HSE06 on r2SCAN geometries run on low-density a-InGaZnO4 (ρ = 5.24 g/cm³), O atom (bonded to 2 In and 2 Zn; 3.20 Å from the defect) at an O vacancy (charge +2; the missing O was bonded to 2 In and 1 Zn; nearest metals In at 2.0 Å, In at 2.1 Å, Zn at 2.3 Å, Ga at 3.1 Å and Zn at 3.2 Å) (remark: such values missed their lab check; a learned potential made the glass; includes a lasting rearrangement of the glass; the sign means little, as η is near 1) finished: quadrupole coupling C_Q of ¹⁷O = -1.72 MHz